Computed values

complex of one oxygen vacancy and 2 fluorine atoms near the interface of Al2O3 on GaN(0001), 1.1 Å into the amorphous Al2O3 from interface 2, the N face, (000-1), of GaN against Al2O3 by r2SCAN (remark: one site in one model; the defect moves or rebonds away from this site; not checked against measurements) => binding energy (positive if bound) relative to 2 separate atoms of interstitial F 5.2 Å into the amorphous Al2O3 (Fermi level at mid-gap of GaN) 2.68 eV, binding energy (positive if bound) relative to 2 separate atoms of interstitial F 5.2 Å into the amorphous Al2O3 (Fermi level at the CBM of GaN) 0.32 eV